Calculations on Cu2SbBi (P-6m2) with PBE yield a heat of formation of 0.06 eV atom⁻¹. Calculations on KCu₃O₂ (R3̄m) (at the lattice parameters of AgCu₃O₂) with r²SCAN+D4 yield a calculated VBM–CBM gap of 2.39 eV.